| Compound | Case | Functional | Remark | Result |
|---|---|---|---|---|
| MFM capacitor at V = 0 (film: Pca21 Hf0.5Zr0.5O2 (001), both electrodes: Mo (110)) | 8 cation planes thick, ordered alloy, bcc Mo strained to fit the film, abrupt single-domain model, polarization counted from cubic fluorite, at the interface that the polarization points away from | r²SCAN+rVV10 | not checked against measurements | interfacial separation (outermost film cations to first electrode plane) 2.78 angstrom; first-layer buckling of the electrode 0.27 angstrom; net Bader charge on the half of the electrode adjacent to the interface 3.03 e/nm²; Bader atomic charge averaged over the film's outermost O atoms -1.24 e; height of the film's outermost O atom relative to its last cation plane 1.47 angstrom |
| MFM capacitor at V = 0 (film: Pca21 Hf0.5Zr0.5O2 (111), both electrodes: Ru (0001)) | 6 cation planes thick, ordered alloy, hcp Ru strained to fit the film, abrupt single-domain model, polarization counted from cubic fluorite, at the interface that the polarization points away from | r²SCAN+rVV10 | not checked against measurements | interfacial separation (outermost film cations to first electrode plane) 2.89 angstrom; first-layer buckling of the electrode 0.15 angstrom; net Bader charge on the half of the electrode adjacent to the interface 1.36 e/nm²; Bader atomic charge averaged over the film's outermost O atoms -1.24 e; height of the film's outermost O atom relative to its last cation plane 0.98 angstrom |
| short-circuited Pt(111)/wurtzite Al0.67Sc0.33N(0001)/Pt(111) capacitor | 8 cation planes thick, ordered alloy with zigzag chains of the rarer cation, fcc Pt strained to fit the film, abrupt single-domain model, with 2/3 N added for each outermost cation at its top interface, polarized toward the top interface, at the interface that the polarization points away from | r²SCAN+rVV10 | not checked against measurements | interfacial separation (outermost film cations to first electrode plane) 2.57 angstrom; first-layer buckling of the electrode 0.38 angstrom; net Bader charge on the half of the electrode adjacent to the interface 0.55 e/nm²; Bader atomic charge averaged over the film's outermost N atoms -1.82 e; height of the film's outermost N atom relative to its last cation plane 0.51 angstrom |
| a shorted capacitor of wurtzite AlN (0001) between Ti-ended TiB2(0001) electrodes | 8 cation planes thick, AlB2-type TiB2 strained to fit the film, abrupt single-domain model, at the interface that the polarization points toward | r²SCAN+rVV10 | not checked against measurements | interfacial separation (outermost film cations to first electrode plane) 2.26 angstrom; first-layer buckling of the electrode 0.00 angstrom; net Bader charge on the half of the electrode adjacent to the interface 3.96 e/nm²; Bader atomic charge averaged over the film's outermost N atoms -2.42 e; height of the film's outermost N atom relative to its last cation plane -0.64 angstrom |
| MFM capacitor at V = 0 (film: Pca21 Hf0.5Zr0.5O2 (001), both electrodes: W (110)) | 4 cation planes thick, ordered alloy, bcc W strained to fit the film, abrupt single-domain model, polarization counted from cubic fluorite, at the interface that the polarization points away from | r²SCAN+rVV10 | not checked against measurements | interfacial separation (outermost film cations to first electrode plane) 2.81 angstrom; first-layer buckling of the electrode 0.23 angstrom; net Bader charge on the half of the electrode adjacent to the interface 3.33 e/nm²; Bader atomic charge averaged over the film's outermost O atoms -1.25 e; height of the film's outermost O atom relative to its last cation plane 1.49 angstrom |
| short-circuited MIM structure (insulator: wurtzite AlN(0001), electrodes: VN(001)) | 8 cation planes thick, rock-salt VN strained to fit the film, abrupt single-domain model, at the interface that the polarization points toward | r²SCAN+rVV10 | not checked against measurements; the electrode is strained by up to 7.3%; an electrode reconstructed | interfacial separation (outermost film cations to first electrode plane) 2.36 angstrom; first-layer buckling of the electrode 1.18 angstrom; net Bader charge on the half of the electrode adjacent to the interface -2.19 e/nm²; Bader atomic charge averaged over the film's outermost N atoms -2.39 e; height of the film's outermost N atom relative to its last cation plane -0.50 angstrom |
| orthorhombic (Pca2_1) Hf0.5Zr0.5O2(001) ferroelectric capacitor with Mo-terminated MoN(0001) electrodes at zero bias | 8 cation planes thick, ordered alloy, NiAs-type MoN strained to fit the film, abrupt single-domain model, polarization counted from cubic fluorite, at the interface that the polarization points toward | r²SCAN+rVV10 | not checked against measurements; the electrode is strained by up to 8.1% | interfacial separation (outermost film cations to first electrode plane) 2.61 angstrom; first-layer buckling of the electrode 0.11 angstrom; net Bader charge on the half of the electrode adjacent to the interface -0.40 e/nm²; Bader atomic charge averaged over the film's outermost O atoms -1.24 e; height of the film's outermost O atom relative to its last cation plane 0.48 angstrom |
| orthorhombic (Pca2_1) HfO2(001) ferroelectric capacitor with N-terminated TaN(111) electrodes at zero bias | 8 cation planes thick, rock-salt TaN strained to fit the film, abrupt single-domain model, polarization counted from cubic fluorite, at the interface that the polarization points away from | r²SCAN+rVV10 | not checked against measurements; an electrode reconstructed | interfacial separation (outermost film cations to first electrode plane) 3.79 angstrom; first-layer buckling of the electrode 0.21 angstrom; net Bader charge on the half of the electrode adjacent to the interface 2.67 e/nm²; Bader atomic charge averaged over the film's outermost O atoms -1.29 e; height of the film's outermost O atom relative to its last cation plane 1.32 angstrom |
| shorted thin-film capacitor of wurtzite-structured AlN(0001) with Ti-terminated TiN(111) as top and bottom electrodes | 6 cation planes thick, rock-salt TiN strained to fit the film, abrupt single-domain model, at the interface that the polarization points toward | r²SCAN+rVV10 | not checked against measurements; the film reconstructed here | interfacial separation (outermost film cations to first electrode plane) 2.26 angstrom; first-layer buckling of the electrode 0.00 angstrom; net Bader charge on the half of the electrode adjacent to the interface 4.60 e/nm²; Bader atomic charge averaged over the film's outermost N atoms -2.41 e; height of the film's outermost N atom relative to its last cation plane -0.63 angstrom |
| a shorted capacitor of tetragonal (P4mm) KNbO3 (001) between TiC(001) electrodes | 17 cation planes thick, ending in KO, rock-salt TiC strained to fit the film, abrupt single-domain model, at the interface that the polarization points away from | r²SCAN+rVV10 | not checked against measurements; the electrode is strained by up to 8.1% | interfacial separation (outermost film cations to first electrode plane) 2.62 angstrom; first-layer buckling of the electrode 1.08 angstrom; net Bader charge on the half of the electrode adjacent to the interface 2.16 e/nm²; Bader atomic charge averaged over the film's outermost O atoms -1.26 e; height of the film's outermost O atom relative to its last cation plane 0.18 angstrom |
| orthorhombic (Pca2_1) HfO2(111) ferroelectric capacitor with W-terminated WN(0001) electrodes at zero bias | 6 cation planes thick, NiAs-type WN strained to fit the film, abrupt single-domain model, polarization counted from cubic fluorite, at the interface that the polarization points away from | r²SCAN+rVV10 | not checked against measurements; the electrode is strained by up to 5.0% | interfacial separation (outermost film cations to first electrode plane) 2.87 angstrom; first-layer buckling of the electrode 0.23 angstrom; net Bader charge on the half of the electrode adjacent to the interface 2.30 e/nm²; Bader atomic charge averaged over the film's outermost O atoms -1.27 e; height of the film's outermost O atom relative to its last cation plane 1.18 angstrom |
| shorted Hf0.5Zr0.5O2-based FeCAP (Pca21 phase, (001) orientation) with Rh(001) electrodes | 8 cation planes thick, ordered alloy, fcc Rh strained to fit the film, abrupt single-domain model, polarization counted from cubic fluorite, at the interface that the polarization points away from | r²SCAN+rVV10 | not checked against measurements; the electrode is strained by up to 6.2%; an electrode reconstructed | interfacial separation (outermost film cations to first electrode plane) 2.83 angstrom; first-layer buckling of the electrode 0.07 angstrom; net Bader charge on the half of the electrode adjacent to the interface 1.66 e/nm²; Bader atomic charge averaged over the film's outermost O atoms -1.14 e; height of the film's outermost O atom relative to its last cation plane 1.26 angstrom |
| T-phase (P4mm) KNbO3 (001) layer between two grounded Al (001) contacts | 17 cation planes thick, ending in KO, fcc Al strained to fit the film, abrupt single-domain model, at the interface that the polarization points toward | r²SCAN+rVV10 | not checked against measurements; an electrode reconstructed | interfacial separation (outermost film cations to first electrode plane) 2.60 angstrom; first-layer buckling of the electrode 1.11 angstrom; net Bader charge on the half of the electrode adjacent to the interface 3.91 e/nm²; Bader atomic charge averaged over the film's outermost O atoms -1.50 e; height of the film's outermost O atom relative to its last cation plane 0.29 angstrom |
| P4mm PbTiO3(001) slab between two RuO2-terminated SrRuO3(001) electrodes held at the same potential | 25 cation planes thick, ending in PbO, cubic perovskite SrRuO3 strained to fit the film, abrupt single-domain model, at the interface that the polarization points toward | r²SCAN+rVV10 | not checked against measurements | interfacial separation (outermost film cations to first electrode plane) 1.68 angstrom; first-layer buckling of the electrode 0.13 angstrom; net Bader charge on the half of the electrode adjacent to the interface -3.11 e/nm²; Bader atomic charge averaged over the film's outermost O atoms -1.16 e; height of the film's outermost O atom relative to its last cation plane -0.36 angstrom |
| MFM capacitor at 0 V (ferroelectric: Pca21 ZrO2 (001), both electrodes: Si-terminated NiSi2 (001)) | 8 cation planes thick, fluorite-type NiSi2 strained to fit the film, abrupt single-domain model, polarization counted from cubic fluorite, at the interface that the polarization points away from | r²SCAN+rVV10 | not checked against measurements; the electrode is strained by up to 5.8%; an electrode reconstructed | interfacial separation (outermost film cations to first electrode plane) 2.85 angstrom; first-layer buckling of the electrode 0.07 angstrom; net Bader charge on the half of the electrode adjacent to the interface 4.02 e/nm²; Bader atomic charge averaged over the film's outermost O atoms -1.50 e; height of the film's outermost O atom relative to its last cation plane 1.25 angstrom |
| T-phase (P4mm) PbTiO3 (001) layer between two grounded Pt (001) contacts | 16 cation planes thick, ending in TiO2 below and PbO above, fcc Pt strained to fit the film, abrupt single-domain model, polarized away from the top interface, at the interface that the polarization points toward | r²SCAN+rVV10 | not checked against measurements | interfacial separation (outermost film cations to first electrode plane) 2.02 angstrom; first-layer buckling of the electrode 0.03 angstrom; net Bader charge on the half of the electrode adjacent to the interface -1.67 e/nm²; Bader atomic charge averaged over the film's outermost O atoms -1.17 e; height of the film's outermost O atom relative to its last cation plane -0.30 angstrom |
| orthorhombic (Pca2_1) Hf0.5Zr0.5O2(001) ferroelectric capacitor with Ti-terminated TiN(111) electrodes at zero bias | 8 cation planes thick, ordered alloy, rock-salt TiN strained to fit the film, abrupt single-domain model, polarization counted from cubic fluorite, with 1/6 O removed for each outermost cation at its top interface, polarized away from the top interface, at the interface that the polarization points away from | r²SCAN+rVV10 | not checked against measurements; the film became distorted at an interface | interfacial separation (outermost film cations to first electrode plane) 2.75 angstrom; first-layer buckling of the electrode 0.16 angstrom; net Bader charge on the half of the electrode adjacent to the interface 5.10 e/nm²; Bader atomic charge averaged over the film's outermost O atoms -1.42 e; height of the film's outermost O atom relative to its last cation plane 1.63 angstrom |
| metal–ferroelectric–metal stack (P4mm BaTiO3 (001) film, TiN (001) electrodes, short-circuited) | 16 cation planes thick, ending in TiO2 below and BaO above, rock-salt TiN strained to fit the film, abrupt single-domain model, polarized toward the top interface, at the interface that the polarization points toward | r²SCAN+rVV10 | not checked against measurements; the electrode is strained by up to 6.1% | interfacial separation (outermost film cations to first electrode plane) 2.90 angstrom; first-layer buckling of the electrode 0.37 angstrom; net Bader charge on the half of the electrode adjacent to the interface -0.52 e/nm²; Bader atomic charge averaged over the film's outermost O atoms -1.28 e; height of the film's outermost O atom relative to its last cation plane -0.01 angstrom |
| T-phase (P4mm) BaTiO3 (001) layer between two grounded Rh (001) contacts | 16 cation planes thick, ending in TiO2 below and BaO above, fcc Rh strained to fit the film, abrupt single-domain model, polarized toward the top interface, reached by spontaneous reversal from the opposite polarity, at the interface that the polarization points toward | r²SCAN+rVV10 | not checked against measurements | interfacial separation (outermost film cations to first electrode plane) 3.11 angstrom; first-layer buckling of the electrode 0.07 angstrom; net Bader charge on the half of the electrode adjacent to the interface -1.43 e/nm²; Bader atomic charge averaged over the film's outermost O atoms -1.23 e; height of the film's outermost O atom relative to its last cation plane -0.16 angstrom |
| short-circuited Al(111)/wurtzite Al0.67Sc0.33N(0001)/Al(111) capacitor | 8 cation planes thick, ordered alloy with zigzag chains of the rarer cation, fcc Al strained to fit the film, abrupt single-domain model, at the interface that the polarization points away from | r²SCAN+rVV10 | not checked against measurements; an electrode reconstructed | interfacial separation (outermost film cations to first electrode plane) 2.59 angstrom; first-layer buckling of the electrode 0.89 angstrom; net Bader charge on the half of the electrode adjacent to the interface 5.68 e/nm²; Bader atomic charge averaged over the film's outermost N atoms -2.28 e; height of the film's outermost N atom relative to its last cation plane 0.57 angstrom |
| shorted thin-film capacitor of wurtzite-structured Al0.67Sc0.33N(0001) with N-terminated HfN(111) as top and bottom electrodes | 8-cation-layer film, minority cations ordered in zigzag chains, rocksalt HfN electrodes strained to the film lattice, monodomain with sharp interfaces, at the contact where P points away from the electrode | r²SCAN+rVV10 | not checked against measurements; an electrode reconstructed | interfacial separation (outermost film cations to first electrode plane) 3.28 angstrom; first-layer buckling of the electrode 0.33 angstrom; net Bader charge on the half of the electrode adjacent to the interface 3.28 e/nm²; Bader atomic charge averaged over the film's outermost N atoms -2.10 e; height of the film's outermost N atom relative to its last cation plane 0.68 angstrom |
| a shorted capacitor of wurtzite GaN (0001) between Ti-ended TiB2(0001) electrodes | 8 cation planes thick, AlB2-type TiB2 strained to fit the film, abrupt single-domain model, at the interface that the polarization points toward | r²SCAN+rVV10 | not checked against measurements; the electrode is strained by up to 5.2%; the film reconstructed here | interfacial separation (outermost film cations to first electrode plane) 2.39 angstrom; first-layer buckling of the electrode 0.00 angstrom; net Bader charge on the half of the electrode adjacent to the interface 8.61 e/nm²; Bader atomic charge averaged over the film's outermost N atoms -1.72 e; height of the film's outermost N atom relative to its last cation plane 0.99 angstrom |
| a shorted capacitor of wurtzite AlN (0001) between Mo-ended MoN(0001) electrodes | 8 cation planes thick, NiAs-type MoN strained to fit the film, abrupt single-domain model, at the interface that the polarization points toward | r²SCAN+rVV10 | not checked against measurements | interfacial separation (outermost film cations to first electrode plane) 2.64 angstrom; first-layer buckling of the electrode 0.17 angstrom; net Bader charge on the half of the electrode adjacent to the interface -3.79 e/nm²; Bader atomic charge averaged over the film's outermost N atoms -2.40 e; height of the film's outermost N atom relative to its last cation plane -0.63 angstrom |
| a shorted capacitor of polar (Pca21) Hf0.5Zr0.5O2 (001) between N-ended WN(0001) electrodes | 8 cation planes thick, ordered alloy, NiAs-type WN strained to fit the film, abrupt single-domain model, polarization counted from cubic fluorite, at the interface that the polarization points away from | r²SCAN+rVV10 | not checked against measurements; the electrode is strained by up to 7.2%; the relaxation didn't fully converge; an electrode reconstructed | interfacial separation (outermost film cations to first electrode plane) 3.81 angstrom; first-layer buckling of the electrode 0.22 angstrom; net Bader charge on the half of the electrode adjacent to the interface 2.50 e/nm²; Bader atomic charge averaged over the film's outermost O atoms -1.24 e; height of the film's outermost O atom relative to its last cation plane 1.29 angstrom |
| a shorted capacitor of polar (Pca21) ZrO2 (001) between Ta-ended TaN(111) electrodes | 8 cation planes thick, rock-salt TaN strained to fit the film, abrupt single-domain model, polarization counted from cubic fluorite, at the interface that the polarization points away from | r²SCAN+rVV10 | not checked against measurements; an electrode reconstructed | interfacial separation (outermost film cations to first electrode plane) 2.86 angstrom; first-layer buckling of the electrode 0.17 angstrom; net Bader charge on the half of the electrode adjacent to the interface 5.01 e/nm²; Bader atomic charge averaged over the film's outermost O atoms -1.35 e; height of the film's outermost O atom relative to its last cation plane 1.64 angstrom |